First-principles data

Formula & Space group & Case & Method & Remark & Result & lab value \\
\hline
MgAgAs-type AuScSn & - & (110) slab, slab thickness = 6.9 Å & r2SCAN meta-GGA & - & E_vac − E_F 4.38 eV & - \\
TiMoCo2Si2 & Pmn21 & (100) surface, 7.2 Å film & revPBE & doubtful: it includes the strain energy of another functional's geometry & surface energy per unit area 2.89 J m-2 & - \\
MoN2Ta & - & thin (10-10)-oriented layer, ~7 Å thick, outermost N replaced by As & PW91 & - & density of states N(E) averaged over approximately E_F ± 0.2 eV 0.579 states/eV per atom & - \\
AlN & F-43m, cubic & (110) slab, slab thickness = 10.8 Å & HSE06@PBE & - & electron affinity 2.59 eV & AlN (phase not stated): electron affinity 1.9 eV (clean surface, approximate) \\
Al4PAs3 & Cm & - & MACE-MPA-0 (machine-learned potential) & - & lowest optical phonon frequency at Γ (imaginary shown as negative) 84.73 cm^-1 & - \\
Hf2N3Ti & P2/m, monoclinic & C replacing N (site 4 of 4), 1 of 12 replaced & MACE-MPA-0 (machine-learned potential) & - & substitution energy E_sub 1.37 eV & - \\
CdO6Sn2Zn & R3, rhombohedral & Sb replacing Sn (site 1 of 2), 1 of 8 replaced & DFT (PBEsol) & - & theoretical maximum gap around the Fermi energy 1.060 eV; theoretical E_gap (HOMO-LUMO) 0.000 eV & - \\
CuAlPBr & R3m & sheet, 4 layers & rev-vdW-DF2 & doubtful & E_vac − E_F 4.62 eV & - \\
α-quartz SiO2 & P3221 & (0001) surface, 9.2 Å film & DFT (PBE) & - & average nearest-neighbor distance 1.608 Å; z_max − z_min of the slab's atomic positions 8.462 Å; min. internuclear distance 1.533 Å & - \\
GaAl3PSb3 & Pm & - & r2SCAN meta-GGA & - & heat of formation -0.31 eV atom⁻¹ & - \\
orthorhombic GePd & - & (001) slab, slab thickness = 9.5 Å & PET-OMat-S (machine-learned potential) & - & surface energy per unit area 0.99 J m-2 & - \\
FeNi4 & C2/m, monoclinic & - & EAM (force field) & - & average volume per atom 10.6 Å3/atom & - \\